At the r2SCAN+rVV10 level, C$_{12}$H$_8$CuMo$_3$N$_4$O$_{11}$ (P$\bar{1}$) shows a m*$_{DOS}$ (electrons) of 18 m_e, an effective density of states for electrons at T = 300 K of 1.8e+21 cm⁻³, a gap to the next-higher conduction band in the same spin channel of 0.81 eV, an in-plane hole mass of 49 m_e, a valence-band density-of-states effective mass of 14 m_e and a valence band effective density of states N$_v$ at 300 K of 1.3e+21 cm⁻³.
According to r2SCAN, CuTa$_5$ (C2/m) has a density of states at the Fermi level of 0.79 per eV per atom.
According to r2SCAN, HIn$_2$Zr$_6$ (Fm$\bar{3}$m) has an imaginary dielectric function ε$_2$ (interband only) at 0.5 eV of 71, an imaginary dielectric function ε$_2$ (interband only) at 0.75 eV of 61, an imaginary dielectric function ε$_2$ (interband only) at 1 eV of 47, an imaginary dielectric function ε$_2$ (interband only) at 1.25 eV of 38, an imaginary dielectric function ε$_2$ (interband only) at 1.5 eV of 28 and an imaginary dielectric function ε$_2$ (interband only) at 2 eV of 20.
At the r2SCAN+U level, NiO$_8$S$_2$ (R3) shows an opposite-spin valence band edge below the VBM of 0.07 eV and an onset of opposite-spin states above the bottom of the conduction band of 4.16 eV.
At the r2SCAN level, Co$_2$ZnZr (Fm$\bar{3}$m) shows a B$_0$ of 130 GPa.
According to r2SCAN, O$_6$ReSr$_2$Tm (Fm$\bar{3}$m) has a shear modulus G of 69.7 GPa, a Young's modulus of elasticity of 183 GPa, a Poisson's ratio of 0.31, a crystallographic density D$_x$ of 7.55 g/cm³, a bulk modulus under hydrostatic loading of 165 GPa and an A^U of 0.68.
At the r2SCAN level, fcc Pa shows an ω$_p$ of 8.44 eV, an rms Fermi velocity ⟨v_F²⟩^(1/2) of 6.69 ×10⁵ m/s and a ρ$_0$ × λ of 4.78 ×10⁻¹⁶ Ω m².
According to r2SCAN, CTaTi (P3m1) has an average QTAIM charge of Ti of 1.38 e, an average QTAIM charge of Ta of 0.62 e and an average QTAIM charge of C of -2.00 e.